{"formula": "Pm-3m TmMg (111)/Cmce Ba5Sb4 (201) interface", "xc": "r2SCAN+rVV10 with HSE06 band edges", "remark": "this method failed a lab check: a barrier's change between two metals on one substrate; 4f levels left out", "n-type Schottky barrier [eV]": 0.27, "p-type Schottky barrier [eV]": 0.44}
{"formula": "TaRh3 on AlGaN2(0001)", "xc": "r2SCAN with HSE06 band edges", "remark": "this method failed its lab check", "n-type Schottky barrier [eV]": 2.50, "p-type Schottky barrier [eV]": 1.68}